Task: estimate the HSE06 result for interstitial Ca in diamond cubic Si [Fd-3m] (charge +1, spin 1/2, about C3v symmetry, nucleus: Si with 4 Si at 2.36 Å, 7.07 Å from the atom with the most spin, mean of 3 alike) (remark: probably depends on the cell's size).
Answer: net spin on the atom (in its Voronoi cell) 0.002 electrons and net s spin on the atom (in its PAW sphere) 0.002 electrons

Task: estimate the r2SCAN on HSE06 geometries result for a substitutional platinum impurity at the silicon site (Pt(Si)) in beta-Si3N4 (charge -3, spin 1/2, about C1 symmetry, nucleus: Pt with 4 N at 2.00 to 2.28 Å and 1 Si at 2.30 Å, part of the defect and with the most spin).
Answer: net spin on the atom (in its Voronoi cell) 0.577 electrons

Task: estimate the HSE06 result for a native silicon interstitial (Si(i)) in quartz (SiO2) [P3_221, #154] (charge +3, spin 1/2, about C1 symmetry, nucleus: Si with 4 O at 1.58 to 1.79 Å, part of the defect, 3.64 Å from the atom with the most spin) (remark: this charge is never the stable one).
Answer: net spin on the atom (in its Voronoi cell) 0.006 electrons, net s spin on the atom (in its PAW sphere) 0.001 electrons, net p spin on the atom (in its PAW sphere) 0.002 electrons and net d spin on the atom (in its PAW sphere) 0.002 electrons

Task: estimate the PBEsol on HSE06 geometries result for a complex of a native oxygen interstitial and a native oxygen interstitial (O(i)–O(i)) in monoclinic HfO2 (charge +1, spin 1/2, about C1 symmetry, nucleus: Hf with 8 O at 2.08 to 2.26 Å, 2.21 Å from the atom with the most spin).
Answer: net spin on the atom (in its Voronoi cell) -0.008 electrons

Task: estimate the r2SCAN on HSE06 geometries result for a complex of a nitrogen interstitial defect and a substitutional fluorine impurity at the carbon site (N(i)–F(C)) in 4H-SiC (4H polytype, charge +1, spin 1/2, on the hexagonal site of C, about Cs symmetry, nucleus: Si with 3 C at 1.85 to 1.89 Å and 1 N at 1.86 Å, 1.86 Å from the atom with the most spin, mean of 2 alike) (remark: a lower, rearranged state exists).
Answer: net spin on the atom (in its Voronoi cell) -0.005 electrons

Q: What does r2SCAN on HSE06 geometries give for a complex of an oxygen vacancy and a substitutional carbon impurity at the oxygen site (V(O)–C(O)) in monoclinic ZrO2 (charge -1, spin 1/2, on the O site with 4 Zr at a mean 2.21 Å and the O site with 3 Zr at a mean 2.09 Å, about C1 symmetry, nucleus: Zr with 5 O at 2.07 to 2.32 Å and 1 C at 2.10 Å, 3.47 Å from the atom with the most spin)?
A: The net spin on the atom (in its Voronoi cell) is 0.162 electrons.

Task: estimate the PBEsol on HSE06 geometries result for a complex of a phosphorus vacancy and a gallium vacancy (V(P)–V(Ga)) in zinc-blende GaP [F-43m, #216] (charge -3, spin 1/2, about Cs symmetry, nucleus: Ga with 3 P at 2.39 to 2.41 Å, with the most spin).
Answer: net spin on the atom (in its Voronoi cell) 0.347 electrons

Task: estimate the r2SCAN on HSE06 geometries result for chlorine at a substitutional site (Cl(C)) in diamond (C) (charge +2, spin 1/2, about C3v symmetry, nucleus: C with 4 C at 1.52 to 1.55 Å, 2.28 Å from the atom with the most spin, mean of 3 alike).
Answer: net spin on the atom (in its Voronoi cell) 0.026 electrons

Q: What does DD-PBE0 on HSE06 geometries give for a vacancy of O in HfZrO4 [Pc] (polar orthorhombic phase, Hf and Zr in alternate (001) planes, charge -1, spin 1/2, on the O site with 2 Hf and 2 Zr at a mean 2.19 Å, about C1 symmetry, nucleus: Zr with 6 O at 2.10 to 2.26 Å, 3.33 Å from the atom with the most spin)?
A: The net spin on the atom (in its Voronoi cell) is 0.201 electrons.

Task: estimate the r2SCAN on HSE06 geometries result for a vacancy of Al next to interstitial H in alpha-Al2O3 [R-3c] (charge 0, spin 1, about C1 symmetry, nucleus: O with 4 Al at 1.87 to 2.01 Å, 2.5 Å from the atom with the most spin) (remark: the ground state is unsure).
Answer: net spin on the atom (in its Voronoi cell) 0.121 electrons

Task: estimate the r2SCAN on HSE06 geometries result for a complex of an oxygen vacancy and a gallium vacancy (V(O)–V(Ga)) in ZnGaInO4 [P2/m, #10] (Ga and Zn ordered in rows, charge 0, spin 1/2, on the O site with 2 Ga and 2 Zn at a mean 1.99 Å, about C1 symmetry, nucleus: Ga with 5 O at 1.87 to 2.17 Å, 1.88 Å from the atom with the most spin).
Answer: net spin on the atom (in its Voronoi cell) -0.010 electrons

Task: estimate the PBEsol on HSE06 geometries result for a vacancy of Si in HfSiO4 [I41/amd] (charge +1, spin 3/2, about Cs symmetry, nucleus: Si with 5 O at 1.65 to 1.78 Å, part of the defect, 3.28 Å from the atom with the most spin) (remark: this charge is never the stable one; a lower, rearranged state exists; the state is in doubt; the ground state is unsure).
Answer: net spin on the atom (in its Voronoi cell) -0.012 electrons